Calculated properties

Crystal & Symmetry & Functional & Bulk modulus [GPa] \\
\hline
CuScW2O8 & P2, monoclinic & SevenNet-0 (machine-learned potential) & 124 \\
SrAl2SnO6 & P4/mmm & MACE-MPA-0 (machine-learned potential) & 165 \\